DFT results

alpha-PbO2-type SnO₂, +5.4% shear strain between [010] and [100] by rev-vdW-DF2 => strain energy 11.37 meV atom⁻¹, stress in shear 5.357 GPa
Li3 Nb1 O4 (I4/mmm, tetragonal), -0.75% biaxial strain in the (110) plane by r²SCAN => strain energy 0.791 meV atom⁻¹, mean in-plane normal stress in the tension-positive convention -1.901 GPa
Hg3 Mg2 Se3 Te2 (R3m, rhombohedral), -1.5% biaxial strain in the (0001) plane by HSE06 => strain energy 3.541 meV atom⁻¹, mean in-plane normal stress in the tension-positive convention -1.248 GPa
Ba2 S1 Se1 Te2 (P1, triclinic), -2.4% biaxial strain in the (001) plane by PET-OMat-S (machine-learned potential) => strain energy 7.182 meV atom⁻¹, mean in-plane normal stress in the tension-positive convention -1.240 GPa
Ag1 Cs1 Mg1 S2 (Cmme, orthorhombic), +3% biaxial strain in the (010) plane by GGA-PBEsol => strain energy 6.753 meV atom⁻¹, mean in-plane normal stress in the tension-positive convention 1.300 GPa
B1 Be2 F2 Fr1 O3 (R32, rhombohedral), -1% biaxial strain in the (0001) plane by PET-MAD-S 1.6+D3(BJ) (machine-learned potential) => strain energy 1.960 meV atom⁻¹, mean in-plane normal stress in the tension-positive convention -2.230 GPa
Cu3Au-type VPt₃, +3% uniaxial strain along [001] by CHGNet 0.3.0 (machine-learned potential) => strain energy 2.629 meV atom⁻¹, uniaxial stress (+ tensile, − compressive) 1.778 GPa
Ruddlesden-Popper Ba₂ZrO₄ (I4/mmm, tetragonal), -1% uniaxial strain along [100] by vdW-DF => strain energy 0.979 meV atom⁻¹, uniaxial stress (+ tensile, − compressive) -1.778 GPa
zinc-blende BeS (F-43m, cubic), -2% uniaxial strain along [110] by GGA-PBEsol => strain energy 3.145 meV atom⁻¹, uniaxial stress (+ tensile, − compressive) -3.560 GPa
Mo (Im-3m), +1% uniaxial strain along [110], other dimensions held by PET-OMat-S (machine-learned potential) => strain energy 1.844 meV atom⁻¹, uniaxial stress (+ tensile, − compressive) 3.716 GPa
rhombohedral As₂Te₃, -1.5% uniaxial strain along [0001] by LDA => strain energy 0.733 meV atom⁻¹, uniaxial stress (+ tensile, − compressive) -0.584 GPa
Ba1 O8 Pd1 V2 (P-3, trigonal), +1% biaxial strain in the (11-20) plane by vdW-DF2 => strain energy 0.598 meV atom⁻¹, mean in-plane normal stress in the tension-positive convention 0.825 GPa
Cd4 S1 Se2 Te1 (R3m, rhombohedral), +2% biaxial strain in the (10-10) plane by BEEF-vdW => strain energy 3.992 meV atom⁻¹, mean in-plane normal stress in the tension-positive convention 1.145 GPa
Ni1 O2 (P6₃mc, hexagonal), +1.5% biaxial strain in the (0001) plane by rVV10 (remark: doubtful: it relaxed to a cell whose proportions differ from the given one's by over 8%) => strain energy 5.434 meV atom⁻¹, mean in-plane normal stress in the tension-positive convention 5.691 GPa
Ge2 Si1 (I-4m2, tetragonal), +1.5% shear strain between [001] and [110] by GGA-PBEsol => strain energy 1.013 meV atom⁻¹, stress in shear 0.997 GPa
Ce1 O4 Sn1 (P4/mmm, tetragonal), -1.5% biaxial strain in the (001) plane by r2SCAN+D3(BJ)-ATM => strain energy 8.153 meV atom⁻¹, mean in-plane normal stress in the tension-positive convention -7.314 GPa
Ge3Si (P-4m2), +3% uniaxial strain along [001], other dimensions held by r²SCAN => strain energy 8.232 meV atom⁻¹, uniaxial stress (+ tensile, − compressive) 4.093 GPa
Cs1 S2 Sc1 (P6₃/mmc, hexagonal), -4.5% uniaxial strain along [1-100], other dimensions held by rVV10 => strain energy 15.20 meV atom⁻¹, uniaxial stress (+ tensile, − compressive) -4.295 GPa
Al4 Co1 (I4/mmm, tetragonal), +2.25% shear strain between [110] and [001] by PET-OMat-S (machine-learned potential) => strain energy 0.382 meV atom⁻¹, stress in shear 0.405 GPa
ordered In₀.₅Al₀.₅Sb (R3m, rhombohedral), +0.75% biaxial strain in the (0001) plane by r²SCAN => strain energy 1.216 meV atom⁻¹, mean in-plane normal stress in the tension-positive convention 0.785 GPa
Al1 Ga2 N4 Sc1 (Cmmm, orthorhombic), +1% biaxial strain in the (010) plane by r²SCAN => strain energy 2.100 meV atom⁻¹, mean in-plane normal stress in the tension-positive convention 3.557 GPa
Sn3Si2Ge (Imm2), -1.5% biaxial strain in the (001) plane by r²SCAN => strain energy 4.315 meV atom⁻¹, mean in-plane normal stress in the tension-positive convention -1.706 GPa
In1 S4 Sb1 (P2/m, monoclinic), -1.5% uniaxial strain along [010], other dimensions held by r2SCAN+D3(BJ) => strain energy 2.144 meV atom⁻¹, uniaxial stress (+ tensile, − compressive) -2.033 GPa
F14 Nb1 Sr2 Ta1 (Pm, monoclinic), -1.5% biaxial strain in the (001) plane by PET-OMAD-S+D3(BJ) (machine-learned potential) => strain energy 1.941 meV atom⁻¹, mean in-plane normal stress in the tension-positive convention -1.640 GPa
Al1 B3 N4 (Pm, monoclinic), -1.5% uniaxial strain along [001], other dimensions held by GFN1-xTB (tight binding) => strain energy 1.244 meV atom⁻¹, uniaxial stress (+ tensile, − compressive) -3.374 GPa
ordered Al₀.₂₅Ga₀.₇₅P (P3m1, trigonal), +5.4% shear strain between [0001] and [1-100] by GFN1-xTB (tight binding) => strain energy 6.283 meV atom⁻¹, stress in shear 1.689 GPa
Cd4SSe3 (R3m), -2% biaxial strain in the (0001) plane by Stillinger-Weber (force field) => strain energy 8.310 meV atom⁻¹, mean in-plane normal stress in the tension-positive convention -2.536 GPa
Ag1 C1 N1 O1 (P2₁/m, monoclinic), -4.5% uniaxial strain along [100] by rVV10 => strain energy 2.888 meV atom⁻¹, uniaxial stress (+ tensile, − compressive) -1.508 GPa
Al2BP2As (P3m1), -1.5% biaxial strain in the (10-10) plane by GGA-PBEsol => strain energy 5.515 meV atom⁻¹, mean in-plane normal stress in the tension-positive convention -3.254 GPa
Ba1 Nb1 O6 Sc1 Sr1 (Cm, monoclinic), -0.5% biaxial strain in the (001) plane by PET-MAD-S 1.6 (machine-learned potential) => strain energy 0.632 meV atom⁻¹, mean in-plane normal stress in the tension-positive convention -1.477 GPa
stishovite (SiO2) (P42/mnm), -3% uniaxial strain along [100], other dimensions held by BKS (force field) => strain energy 14.64 meV atom⁻¹, uniaxial stress (+ tensile, − compressive) -21.00 GPa
Ge1 In2 Ni3 (P6/mmm, hexagonal), -0.8% biaxial strain in the (11-20) plane by PET-MAD-S 1.6 (machine-learned potential) => strain energy 1.206 meV atom⁻¹, mean in-plane normal stress in the tension-positive convention -1.514 GPa